{"formula": "In3Ga2As3Sb2", "sg": "R3m", "case": "(11-20) surface, 4.4 Å film", "xc": "SCAN", "IP [eV]": 5.20}
{"formula": "alpha-cristobalite-like CO2", "sg": "P41212", "case": "(100) surface, 9.9 Å film", "xc": "PBE0@PBE", "IP [eV]": 9.81}
{"formula": "AlAs(1 1 0) slab", "case": "film 22.3 angstroms in thickness", "xc": "HSE06", "IP [eV]": 5.78, "measured": "AlAs (F-43m): ionisation energy 6 eV"}
{"formula": "Na₃PSe₄(0 0 1) slab", "sg": "P4̄2₁c, #114", "case": "film 11.2 angstroms in thickness", "xc": "PBEsol", "IP [eV]": 5.46}
{"formula": "Zn3SSe2", "sg": "P63mc", "case": "(10-10) surface, 3.4 Å film", "xc": "RPBE", "IP [eV]": 5.74}
{"formula": "wurtzite-derived GeMgN₂(1 0 0) slab", "case": "film 13.8 angstroms in thickness", "xc": "HSE03", "IP [eV]": 5.49}
{"formula": "Cu₂GeSe₃(0 1 0) slab", "sg": "Cc, #9", "case": "film 17.6 angstroms in thickness", "xc": "PBEsol", "IP [eV]": 4.85}
{"formula": "CoF₄Li(0 1 0) slab", "sg": "P2₁/c, #14", "case": "film 7.2 angstroms in thickness", "xc": "HSE06", "remark": "not the ground state", "IP [eV]": 10.32}